- Ga$_{2}$Pd$_{2}$ScLa, slab model of the (10$\bar{1}$0) surface, thickness: approx. 12 Å: DFT-PBEsol length of lattice vector a 4.432 angstrom, unit-cell edge length b 6.841 angstrom, mean NN distance 2.674 angstrom, vertical height h between the lowest and highest atoms 10.25 angstrom
- In$_{2}$Cd$_{3}$GeO$_{8}$ in P1, Sb-on-Cd substitution (SbCd) (site 1 of 3), site fraction 1/6: DFT (LDA) (remark: doubtful: it includes the strain energy of another functional's geometry) energy of substitution 0.59 eV
- Sc2InN3 in Cmcm: DFT (r2SCAN) calculated maximum gap around the Fermi energy 1.116 eV, calculated gap between the highest occupied and lowest unoccupied levels 1.116 eV
- Na$_{6}$AsBi in P$\bar{6}$m2, (11$\bar{2}$0) facet, film 13.1 angstroms in thickness: DFT (r2SCAN) CBM depth below vacuum 3.28 eV
- ZnCd$_{4}$Se$_{4}$Te in Cm, neutral Te self-interstitial (Te$_{\mathrm{i}}$), 30-atom simulation cell, with respect to the elemental phases: DFT-PBEsol E$_{form}$ 1.81 eV
- GaCo$_{3}$Ti$_{2}$ in P$\bar{3}$m1, (10$\bar{1}$0) facet, film 3.5 angstroms in thickness: r²SCAN+rVV10 (remark: doubtful) density of states N(E) averaged over approximately E$_{F}$ ± 0.2 eV 0.728 states/eV per atom, degree of spin polarisation around E$_{F}$ -16.34 %, largest single-site spin moment (m$_{max}$) 1.558 μB
- NbZrB$_{2}$ in Amm2, neutral Zr vacancy (VZr), 28-atom simulation cell, with respect to the elemental phases: DFT-PBEsol E$_{form}$ 5.44 eV
- Pt$_{3}$RhNb, slab model of the (001) surface, ~8 Å slab cut parallel to {110} of the tetragonal parent structure, with Ti occupying the outermost Nb sites: hybrid DFT (HSE06) workfunction 4.92 eV
- Co$_{6}$Ru in R$\bar{3}$m: optB86b-vdW (remark: doubtful: it includes the strain energy of another functional's geometry) E$_{f}$ 0.11 eV atom⁻¹
- MnCuBaSe$_{3}$ in Cmcm, (110) facet, film 7.6 angstroms in thickness: PBEsol+DMFT largest long-lived d-shell local moment in the paramagnetic state 4.154 μB, largest instantaneous d-shell moment m$_{inst}$ 4.240 μB
- Au$_{4}$YCa$_{3}$ in Im$\bar{3}$m: vdW-DF3-opt1 density of states N(E) averaged over approximately E$_{F}$ ± 0.4 eV 0.631 states/eV per atom
- Sn$_{3}$Pd$_{12}$Ca in P4/mmm, Sb-on-Sn substitution (SbSn) (site 2 of 2), site fraction 1/6: HSE12 density of states N(E) averaged over approximately E$_{F}$ ± 0.4 eV 0.189 states/eV per atom
- AlAg$_{6}$ in R$\bar{3}$: DFT-PBEsol density of states N(E) averaged over approximately E$_{F}$ ± 0.4 eV 0.277 states/eV per atom
- LiO$_{2}$ in Pbca: PBEsol+D3(BJ) calculated VBM–CBM gap 0.22 eV
- Sn$_{2}$Al$_{3}$CoSc$_{3}$ in P$\bar{6}$2m: r²SCAN+rVV10 E$_{f}$ -0.62 eV atom⁻¹
- NbTe$_{4}$ in C2/c, Bi-on-Nb substitution (BiNb), site fraction 1/6: hybrid DFT (HSE06) (remark: doubtful: it includes the strain energy of another functional's geometry) energy of substitution 2.71 eV
- D024 Pt$_{3}$Zr, (0001) facet, film 16.2 angstroms in thickness: r²SCAN+D3(BJ)+SOC workfunction 5.03 eV
- CoW in P6$_{3}$/mmc, Ni-on-Co substitution (NiCo), site fraction 1/18: DFT-PBEsol energy of substitution 0.12 eV
- Ag$_{8}$Rh in I4/mmm, (100) facet, film 8.5 angstroms in thickness: DFT (r2SCAN) (remark: doubtful) density of states N(E) averaged over approximately E$_{F}$ ± 0.2 eV 0.291 states/eV per atom
- PdWP2 in P63/mmc, S substituting for P, 1 in 16: DFT-PBEsol density of states N(E) averaged over approximately E$_{F}$ ± 0.4 eV 0.290 states/eV per atom
- PdZrHfMg in P4mm, (110) facet, film 9.2 angstroms in thickness: HISS calculated VBM–CBM gap 0.00 eV
- NiMnSrGe$_{2}$ in I$\bar{4}$m2, (100) facet, film 8.3 angstroms in thickness: DFT-PBEsol workfunction 3.82 eV
- Pd$_{9}$Ta$_{2}$Te in P4/mmm, neutral Pd antisite on the Ta site (PdTa), 24-atom simulation cell, with respect to the elemental phases: MS-B86bl (remark: doubtful: it includes the strain energy of another functional's geometry) E$_{form}$ 1.20 eV
- Zn$_{2}$Hg$_{3}$Se$_{5}$ in Cm, neutral Hg vacancy (VHg) (site 2 of 3), 30 atoms/cell: DFT (r2SCAN) average outward displacement of the defect's nearest neighbors -0.241 angstrom, maximum change in position of a host atom 0.282 angstrom
- Ta4V4FeCo3 in P422: HSE12 (remark: doubtful: the cell isn't fully relaxed) average volume per atom 13.8 Å^3/atom
- CoRh in P4/mmm, (101) facet, film 10.5 angstroms in thickness: DFT (LDA) density of states N(E) averaged over approximately E$_{F}$ ± 0.2 eV 1.865 states/eV per atom, degree of spin polarisation around E$_{F}$ -9.25 %, largest single-site spin moment (m$_{max}$) 1.711 μB
- AlZnAsS in R3m, (11$\bar{2}$0) facet, film 7.8 angstroms in thickness: hybrid DFT (HSE06) E$_{surf}$ 0.60 J/m2
- Bi$_{2}$BaO$_{6}$ in P$\bar{3}$1m, (10$\bar{1}$1) facet, film 14.8 angstroms in thickness: DFT (LDA) valence band maximum below the vacuum level 6.63 eV
- Ta$_{2}$FeO$_{6}$ in C2/m, (010) facet, film 5.6 angstroms in thickness: DFT (r2SCAN) calculated VBM–CBM gap 0.66 eV
- Ti$_{2}$Zr$_{2}$HfN$_{5}$ in Immm: DFT (r2SCAN) density of states N(E) averaged over approximately E$_{F}$ ± 0.4 eV 0.402 states/eV per atom
- Rb$_{4}$CsBr$_{5}$ in I4/mmm, (110) facet, film 13.9 angstroms in thickness: r²SCAN+D3(BJ) E$_{surf}$ 0.16 J/m2
- Al3PAs2 in P63mc, (10-10) surface, 10.3 Å film: hybrid DFT (HSE06) CBM depth below vacuum 3.67 eV